Calculated properties

Task: estimate the r²SCAN+rVV10, for the best-conducting or the mean polarisation result for RbTh2Se6 [Immm].
Answer: photon energy at which the imaginary part of the interband dielectric function reaches 1 (highest-conductivity polarization or polarization average) 1.58 eV and lowest plasmon energy (best-conducting or mean polarization) 12.12 eV

Q: What does r2SCAN give for LiZnAl [Imma]?
A: The integrated solar absorptance A_sol of an optically flat surface is 29 %, the Q_LSP (−ε′/ε″) at 300 nm is 1.42, the R at 300 nm is 69 %, the daylight transmittance at a film thickness of 10 nm is 10 % and the reflectance contrast between polarisations at 300 nm is 12 points.

Q: What does r2SCAN give for Pb2Bi2HgTe5 [P-3m1]?
A: The magnetization M is 0.00 μ_B/atom.

Task: estimate the r2SCAN result for TlCuHgSe2 [Pnma].
Answer: mass per unit volume 8.66 g cm⁻³, formation energy ΔEcp relative to the most competing phases 35 meV per atom and cohesion energy 2.58 eV/atom

Task: estimate the r²SCAN+rVV10, from the Fermi surface result for Lu7Pd2Te2 [Imm2].
Answer: directionally averaged Drude plasma energy 2.16 eV

Task: estimate the PBEsol result for CuPSe3 [R-3].
Answer: volume per atom 21.3 A^3/atom

Task: estimate the HSE06 result for ZnIn2GeO6 [R3].
Answer: calculated smallest direct band-gap energy Eg,dir 3.13 eV, mass per unit volume 6.94 g cm⁻³ and formation energy ΔEcp relative to the most competing phases 86 meV per atom

Q: What does r²SCAN, for the best-conducting or the mean polarisation give for LiMgIn2 [P4/mmm]?
A: The lowest plasmon energy (best-conducting or mean polarization) is 11.54 eV.

Q: What does r²SCAN+rVV10 give for cotunnite-type lead(II) bromide?
A: The me* is 0.65 m₀.

Q: What does the free ion's multiplets give for Eu2SnCl6 [P-62m]?
A: The effective magnetic moment of the free f ion at room temperature is 7.9 Bohr magnetons.

Task: estimate the r²SCAN, from the optical spectrum result for SrAu2 [Imma].
Answer: Drude plasma energy ħω_p 4.73 eV

Task: estimate the r²SCAN+rVV10 result for NiPtP4 [P21/c].
Answer: formation enthalpy -0.60 eV/atom

Q: What does r²SCAN+rVV10 give for TlAcTe2 [R-3m] (remark: without LO-TO splitting)?
A: The top zone-centre optical mode is 114 cm-1.

Q: What does r²SCAN+rVV10 give for CuAu-ordered CuInS2 [P-4m2]?
A: The mass per unit volume is 4.81 g cm⁻³ and the cohesion energy is 3.87 eV/atom.
Measurements on CuInS2 (roquesite, chalcopyrite type, I-42d) find a density of 4.74 g/cm³ (from X-ray cell).

Task: estimate the r²SCAN+rVV10 result for Ga3Si2HSe3 [P-3m1].
Answer: volume per atom 22.2 A^3/atom

Q: What does r²SCAN+rVV10 give for CsGeIBr2 [Amm2]?
A: The m*e along the heaviest axis is 1.25 m₀, the interband spacing to the next-higher band at the electron band edge is 0.39 eV and the minimum CB to CB+1 separation ΔE_min around the CBM is 0.31 eV.

Q: What does r²SCAN+rVV10 with independent particles and HSE06's gap, where absorption reaches 1 per μm give for KCuZrS3 [Cmcm] (remark: by direct transitions alone, 0.07 eV above the indirect gap)?
A: The photon energy at α = 1 × 10⁴ cm⁻¹ is 1.53 eV.

Task: estimate the HSE06 result for ordered K1.5Na0.5SO4 [P-3m1].
Answer: calculated band-gap energy 7.26 eV

Task: estimate the r2SCAN result for BaRhP [P213].
Answer: formation enthalpy -1.13 eV/atom

Task: estimate the r²SCAN+rVV10, for the best-conducting or the mean polarisation result for PtTe [R-3m] (wavelength: 633, thickness: 10) (remark: above a zero of ε1 at 4.81 eV that is too damped to count).
Answer: lowest plasmon energy (best-conducting or mean polarization) 15.12 eV

Task: estimate the r²SCAN+rVV10 result for Zn2SbBF4 [P212121].
Answer: magnetization M 0.00 μ_B/atom

Task: estimate the r2SCAN result for Cu5Al [P-62m].
Answer: line resistivity at 8 nm linewidth and 300 K (square cross-section, r2SCAN) 11.3 micro-ohm cm

Task: estimate the HSE06 result for CuZn2GaTe4 [I-42m].
Answer: formation enthalpy -0.52 eV/atom

Task: estimate the optB86b-vdW result for Li4BeN2 [Immm].
Answer: mass per unit volume 1.33 g cm⁻³ and formation energy ΔEcp relative to the most competing phases 61 meV per atom

Task: estimate the r²SCAN+rVV10 result for cadmium(II) iodide [Pnma].
Answer: magnetization M 0.00 μ_B/atom

Q: What does r²SCAN with independent particles and rev-vdW-DF2's gap, where absorption reaches 1 per μm give for ordered Ga0.75Al0.25Se [P3m1]?
A: The photon energy at α = 1 × 10⁴ cm⁻¹ is 1.64 eV.

Q: What does GW (G0W0@r²SCAN) give for ordered Cs0.5Rb0.5N3 [P4/mcc] (start: r²SCAN)?
A: The calculated band-gap energy is 7.41 eV.

Task: estimate the PBEsol result for TiTcRuSb [P4/nmm].
Answer: average linear CTE at room temperature from full quasi-harmonic PBEsol calculations 7.7 10⁻⁶/K and absolute ratio of negative- to positive-Grüneisen mode contributions to thermal expansion at room temperature (PBEsol) 0.0 %

Task: estimate the r²SCAN+rVV10 result for In3Te4Cl [Cm].
Answer: heavier-carrier mean m* 0.80 m₀

Q: What does r2SCAN give for Sc2ON [I41/amd]?
A: The mass per unit volume is 4.46 g cm⁻³, the formation energy ΔEcp relative to the most competing phases is -3 meV per atom, the cohesion energy is 6.68 eV/atom and the density of states at the Fermi level is 0.26 per eV per atom.

Q: What does G0W0 with spin-orbit coupling give for double perovskite Ba2CaTeO6?
A: The calculated band-gap energy is 6.10 eV.

Task: estimate the r2SCAN result for rhombohedral LAO.
Answer: me* 0.77 m₀